Simulation summary

| Formula | Space group | Theory | Alloy formation enthalpy from the Fm-3m parent compounds NiSi<sub>2</sub> and RuSi<sub>2</sub> [meV/atom] |
|---|---|---|---|
| Ni<sub>3</sub>RuSi<sub>8</sub> | Pm-3m | GGA-PBE | -51.18 |